DFT results

At the r²SCAN level, the S-doped Cu Σ27(115) grain boundary (open substitutional site) shows a per-defect segregation energy of -0.386 eV, a grain boundary formation energy of 0.433 J/m^2, a grain-boundary free volume of 1.26 Å and an area-specific resistance of 0.6455 fΩ m².